DFT results

PO2 (P2_1/c)
functional: r2SCAN+D3(BJ)
remark: doubtful: two programs disagree under rev-vdW-DF2
Poisson's ratio (Voigt–Reuss–Hill average): 0.195

PbNiBiF (P4/nmm), +1.5% [001] uniaxial strain
functional: DFT-LDA
remark: doubtful: the k-mesh, or the interpolation on it, may be too coarse
N(E) within ~0.2 eV of EF: 0.625 states/eV per atom